r²SCAN ΔSCF gives a La–N defect pair (La_Hf–N_O) in ordered Hf₀.₅Zr₀.₅O₂ in #7 (polar orthorhombic phase, Hf and Zr in alternate (001) planes, charge +2, on the O site with 2 Hf at 2.12 to 2.24 Å and 2 Zr at 2.15 to 2.26 Å, atom: Hf with 7 O at 1.96 to 2.80 Å and 1 N at 2.13 Å, 2.1 Å from the defect) (remark: such values missed their lab check, which had only other elements; the frozen core may make Hf's shifts 10 to 20% too large) a core-level Hf 4f binding-energy shift (relative to the perfect crystal) of 0.01 eV, an initial-state part of the Hf 4f shift (relative to the perfect crystal) of 0.07 eV and a final-state (screening) part of the Hf 4f shift (relative to the perfect crystal) of -0.06 eV. HSE06 ΔSCF gives a Hf atom (bonded to 5 O at 1.94 to 2.16 Å; 2.3 Å from the defect's centre; 1.1 Å into the orthorhombic Hf0.5Zr0.5O2 from the interface) at an O vacancy (charge 0; 0.6 Å into the amorphous SiO2 from the interface) in a stack of orthorhombic Hf₀.₅Zr₀.₅O₂(100) slab supported on non-crystalline SiO₂ (remark: atoms' shifts narrowly missed their lab check; one small model of the interface; the alloy is an ordered stand-in; includes a wider rearrangement of the stack; the frozen core made Hf's shifts 21% too large in test molecules) a core-level Hf 4f binding-energy shift (relative to the same atom without the defect) of -0.49 eV. r²SCAN ΔSCF on HSE06 geometries predicts that a Hf atom (bonded to 5 O at 1.93 to 2.36 Å; 4.0 Å from the defect's centre; 0.7 Å into the amorphous HfO2 from the interface) at an O vacancy with added H (charge +3; 0.9 Å into the amorphous HfO2 from the interface) in a stack of amorphous HfO2 on amorphous SiO2 (remark: atoms' shifts narrowly missed their lab check; one small model of the interface; includes a wider rearrangement of the stack; atoms move off their sites; the passivant doesn't stay bonded at the defect; the frozen core made Hf's shifts 21% too large in test molecules) has a core-level Hf 4f binding-energy shift (relative to the same atom without the defect) of 1.02 eV. HSE06 ΔSCF gives a Hf atom (bonded to 5 O at 1.97 to 2.22 Å; 2.3 Å from the defect's centre; 1.4 Å into the amorphous HfO2 from the SiO2/HfO2 interface nearest the channel's upper face) at an O vacancy (charge 0; 0.6 Å into the amorphous SiO2 from the SiO2/HfO2 interface nearest the channel's upper face) in a stack of HfO2/SiO2 on Si(110) (remark: atoms' shifts narrowly missed their lab check; one small model of the interface; a final state kept from drawing electrons into an empty level; the frozen core made Hf's shifts 21% too large in test molecules) a core-level Hf 4f binding-energy shift (relative to the mean line inside the amorphous HfO2 without the defect) of -0.01 eV.